First-principles data

Si(100)-2×1 saturated with coadsorbed OH and H (one pair per dimer, all OH on one side of the row), reaction O-H* + MgCp2 → O-Mg(C5H5)* + CpH (first ligand exchange), 1.18 nm² supercell by transition-state theory on rev-vdW-DF2//r2SCAN+rVV10 (remark: r2SCAN+rVV10 missed its lab check on barriers; a higher saddle may lie on the way) -> log10(k/s⁻¹) from the adsorbed state at 100 °C 11.2, log10(k/s⁻¹) from the adsorbed state at 200 °C 11.6, log10(k/s⁻¹) from the adsorbed state at 300 °C 11.8, log10(k/s⁻¹) from the adsorbed state at 400 °C 12.0
H-terminated Si0.5Ge0.5(001)-(2×1) at the in-plane lattice parameter of Si (−2.0% strain), reaction H* + H* → H2(g) (recombinative desorption) at the two atoms of one dimer (Si-H and Ge-H), 2.36 nm² surface cell by transition-state theory on r2SCAN+rVV10 (remark: this method missed its lab check on barriers; a higher saddle may lie on the way; one random arrangement of the alloy; other bonds change too; the surface rearranged as it relaxed) -> log k (base 10, s⁻¹), 400 °C -2.7, log k (base 10, s⁻¹), 600 °C 1.0, log k (base 10, s⁻¹), 800 °C 3.4, log k (base 10, s⁻¹), 1000 °C 5.0
OH-terminated SiO2(101) (α-cristobalite, single silanols, 4.9 OH nm⁻²), etch step (*O)3SiBr + HF(g) + H2O(g) → (*O)2SiBrF + *OH + H2O(g) (HF breaking the Si-O back bond, with H2O as the proton's relay), 1.63 nm² surface cell by transition-state theory on RPBE//r2SCAN+rVV10 (remark: r2SCAN+rVV10 missed its lab check on barriers; the products lie above the transition state) -> log10(k/s⁻¹) for barrier crossing from the adsorbed state at 25 °C -15.1, log10(k/s⁻¹) for barrier crossing from the adsorbed state at 250 °C -3.4, log10(k/s⁻¹) for barrier crossing from the adsorbed state at 600 °C 2.8